Computed values

With HSE06, we obtain for PdSnF₆ [#166] an effective mass of electrons of 0.61 mₑ. Calculations on C₂H₆Cd [#14] (P = 0.5 GPa) with vdW-DF yield an effective mass of electrons of 0.90 mₑ. With r2SCAN, we obtain for K₅AuO₂Se [#123] an effective mass of electrons of 0.92 mₑ. Calculations on PbSrAsSbO₆ [#216] with PBEsol (remark: doubtful: the gap is so narrow that the bands may be inverted) yield an effective mass of electrons of 0.23 mₑ. With BLYP+D3(BJ), we obtain for C₁₆H₄₈Ge₄In₂P₂ [#2] an effective mass of electrons of 0.52 mₑ. With r2SCAN, we obtain for YLuMg₂P₂O₂ [#10] an effective mass of electrons of 0.42 mₑ. Calculations on KTlMnSnI₆ [#146] with PBEsol+SOC yield an effective mass of electrons of 0.68 mₑ. Calculations on Ba2SrZr2SnO9 [P-3m1] with SCAN yield an effective mass of electrons of 0.80 mₑ. Calculations on BeCd₄S₅ [#82] ((001) plane strained biaxially by +0.75%) with PBEsol yield an effective mass of electrons of 0.16 mₑ. Calculations on Cd₅ZnSSe₅ [#156] with r2SCAN yield an effective mass of electrons of 0.11 mₑ. Calculations on KBaHgSb [#215] with TASK (remark: doubtful) yield an effective mass of electrons of 1.21 mₑ. Calculations on Ca₃SiN₃ [#148] (cell parameters taken from Sr₃SiN₃) with PBEsol yield an effective mass of electrons of 0.78 mₑ. Calculations on RuAsTe [#4] with PBEsol yield an effective mass of electrons of 0.57 mₑ. With PBEsol, we obtain for InAl₄P₄Sb [#160] ((0001) plane strained biaxially by +3%, remaining dimensions unchanged) (remark: doubtful) an effective mass of electrons of 0.37 mₑ. Calculations on Sc4In3N7 [I4/mmm] (at 12 GPa) with mBEEF yield an effective mass of electrons of 0.35 mₑ. Calculations on Hf₂N₂Se [#194] with r2SCAN yield an effective mass of electrons of 0.42 mₑ. Calculations on Cs₂MgZnP₂ [#115] with HLE17 yield an effective mass of electrons of 0.28 mₑ. Calculations on SrGaTaO5 [C2/c] (-0.75% uniaxial strain along [010]) with PBEsol yield an effective mass of electrons of 0.68 mₑ. With r2SCAN, we obtain for CsCl-type CaSe an effective mass of electrons of 0.47 mₑ. Calculations on ordered ZnS₀.₂₅Se₀.₇₅ [#38] (uniaxial strain ε = -0.5% along [010]) with AM05 yield an effective mass of electrons of 0.12 mₑ. Calculations on Cs₃H₂F [#139] with PBEsol yield an effective mass of electrons of 0.51 mₑ. Calculations on SnGeSSe [#6] (+1.5% shear, axes [100] and [001]) with HSE06 yield an effective mass of electrons of 0.29 mₑ. Calculations on CdAlInS₂Te₂ [#5] with PBEsol+D3(BJ) (remark: doubtful) yield an effective mass of electrons of 0.19 mₑ. With LDA, we obtain for InAl6Sb7 [R3] (on the lattice of InGa6Sb7) an effective mass of electrons of 0.30 mₑ. With PBEsol, we obtain for Mg8SeTe7 [Fmm2] (+1.5% biaxial strain in the (100) plane) an effective mass of electrons of 0.17 mₑ. Calculations on Ag₃TiF₇ [#160] with LDA yield an effective mass of electrons of 0.64 mₑ. With HSE06+D3, we obtain for C3I3N3 [R-3c] (at 1.5 GPa) an effective mass of electrons of 1.03 mₑ. With LDA, we obtain for Pb₂MgZnSe₄ [#6] an effective mass of electrons of 0.55 mₑ. With revTPSS, we obtain for AlB₂N₃ [#12] (P = 0.5 GPa) (remark: doubtful) an effective mass of electrons of 0.47 mₑ. With PBEsol, we obtain for NaNbWO₆ [#113] ((001) plane strained biaxially by -1%) an effective mass of electrons of 0.87 mₑ. With PBEsol, we obtain for LuCuO₃ [#57] (+2.25% shear, axes [010] and [001]) (remark: doubtful) an effective mass of electrons of 3.76 mₑ. Calculations on CsTaCl6 [F-43m] with PBEsol (remark: doubtful) yield an effective mass of electrons of 1.83 mₑ.